Calculated properties

Calculations on a-HfO2-Lu2O3-Al2O3 (21.9 mol% Lu2O3 and 7.1 mol% Al2O3, balance HfO2) with r2SCAN+rVV10 (remark: a learned potential made the glass; this method failed its lab check; its conductivities tend to be low) yield an Allen-Feldman thermal conductivity at 600 K of 0.880 W m-1 K-1.
Calculations on amorphous In43Ga40Zn17 oxide with r2SCAN+rVV10 (remark: a learned potential made the glass; this method failed its lab check; its conductivities tend to be low) yield an Allen-Feldman thermal conductivity at 100 K of 0.439 W m-1 K-1, an Allen-Feldman thermal conductivity at 150 K of 0.572 W m-1 K-1, an Allen-Feldman thermal conductivity at 200 K of 0.661 W m-1 K-1, an Allen-Feldman thermal conductivity at 250 K of 0.721 W m-1 K-1, an Allen-Feldman thermal conductivity at 400 K of 0.814 W m-1 K-1 and an Allen-Feldman thermal conductivity at 500 K of 0.842 W m-1 K-1.
Calculations on a-Sb57Te18Se14In11 with r2SCAN+rVV10 (remark: a learned potential made the glass; this method failed its lab check; its conductivities tend to be low) yield an Allen-Feldman thermal conductivity at 600 K of 0.186 W m-1 K-1.
With r2SCAN+rVV10, we obtain for amorphous Nb2O5-doped ZrO2 (13 mol% Nb2O5) (remark: a learned potential made the glass; this method failed its lab check; its conductivities tend to be low) an Allen-Feldman thermal conductivity at 100 K of 0.483 W m-1 K-1, an Allen-Feldman thermal conductivity at 150 K of 0.685 W m-1 K-1, an Allen-Feldman thermal conductivity at 200 K of 0.830 W m-1 K-1, an Allen-Feldman thermal conductivity at 250 K of 0.933 W m-1 K-1, an Allen-Feldman thermal conductivity at 400 K of 1.10 W m-1 K-1 and an Allen-Feldman thermal conductivity at 500 K of 1.15 W m-1 K-1.
Calculations on a-Te62Sb29Ge9 with r2SCAN+rVV10 (remark: a learned potential made the glass; this method failed its lab check; its conductivities tend to be low) yield an Allen-Feldman thermal conductivity at 600 K of 0.157 W m-1 K-1.
Calculations on a-SiO2-MgO (39 mol% MgO, balance SiO2) with r2SCAN+rVV10 (remark: a learned potential made the glass; this method failed its lab check; its conductivities tend to be low) yield an Allen-Feldman thermal conductivity at 600 K of 1.21 W m-1 K-1.
With r2SCAN+rVV10, we obtain for a-Si0.84Sr0.16O0.35N0.99 (remark: a learned potential made the glass; this method failed its lab check; its conductivities tend to be low) an Allen-Feldman thermal conductivity at 600 K of 1.18 W m-1 K-1.
With r2SCAN+rVV10, we obtain for a-Al2O3-Ta2O5 (27 mol% Ta2O5, balance Al2O3) (remark: a learned potential made the glass; this method failed its lab check; its conductivities tend to be low) an Allen-Feldman thermal conductivity at 100 K of 0.405 W m-1 K-1, an Allen-Feldman thermal conductivity at 150 K of 0.617 W m-1 K-1, an Allen-Feldman thermal conductivity at 200 K of 0.781 W m-1 K-1, an Allen-Feldman thermal conductivity at 250 K of 0.903 W m-1 K-1, an Allen-Feldman thermal conductivity at 400 K of 1.11 W m-1 K-1 and an Allen-Feldman thermal conductivity at 500 K of 1.18 W m-1 K-1.
Calculations on a-La2O3-ZrO2 (34.7 mol% ZrO2, balance La2O3) with r2SCAN+rVV10 (remark: a learned potential made the glass; this method failed its lab check; its conductivities tend to be low) yield an Allen-Feldman thermal conductivity at 100 K of 0.429 W m-1 K-1, an Allen-Feldman thermal conductivity at 150 K of 0.562 W m-1 K-1, an Allen-Feldman thermal conductivity at 200 K of 0.648 W m-1 K-1, an Allen-Feldman thermal conductivity at 250 K of 0.703 W m-1 K-1, an Allen-Feldman thermal conductivity at 400 K of 0.782 W m-1 K-1 and an Allen-Feldman thermal conductivity at 500 K of 0.804 W m-1 K-1.
With r2SCAN+rVV10, we obtain for amorphous SrO/Al2O3-doped SiO2 (16.2 mol% SrO and 8.1 mol% Al2O3) (remark: a learned potential made the glass; this method failed its lab check; its conductivities tend to be low) an Allen-Feldman thermal conductivity at 100 K of 0.413 W m-1 K-1, an Allen-Feldman thermal conductivity at 150 K of 0.572 W m-1 K-1, an Allen-Feldman thermal conductivity at 200 K of 0.683 W m-1 K-1, an Allen-Feldman thermal conductivity at 250 K of 0.763 W m-1 K-1, an Allen-Feldman thermal conductivity at 400 K of 0.907 W m-1 K-1 and an Allen-Feldman thermal conductivity at 500 K of 0.960 W m-1 K-1.
With r2SCAN+rVV10, we obtain for amorphous Ga2O3-doped ZnO (21.2 mol% Ga2O3) (remark: a learned potential made the glass; this method failed its lab check; its conductivities tend to be low) an Allen-Feldman thermal conductivity at 100 K of 0.471 W m-1 K-1, an Allen-Feldman thermal conductivity at 150 K of 0.600 W m-1 K-1, an Allen-Feldman thermal conductivity at 200 K of 0.684 W m-1 K-1, an Allen-Feldman thermal conductivity at 250 K of 0.741 W m-1 K-1, an Allen-Feldman thermal conductivity at 400 K of 0.828 W m-1 K-1 and an Allen-Feldman thermal conductivity at 500 K of 0.854 W m-1 K-1.
With r2SCAN+rVV10, we obtain for a-Al2O3-SiO2-MgO (32.2 mol% SiO2 and 28 mol% MgO, balance Al2O3) (remark: a learned potential made the glass; this method failed its lab check; its conductivities tend to be low) an Allen-Feldman thermal conductivity at 100 K of 0.530 W m-1 K-1, an Allen-Feldman thermal conductivity at 150 K of 0.809 W m-1 K-1, an Allen-Feldman thermal conductivity at 200 K of 1.02 W m-1 K-1, an Allen-Feldman thermal conductivity at 250 K of 1.16 W m-1 K-1, an Allen-Feldman thermal conductivity at 400 K of 1.41 W m-1 K-1 and an Allen-Feldman thermal conductivity at 500 K of 1.49 W m-1 K-1.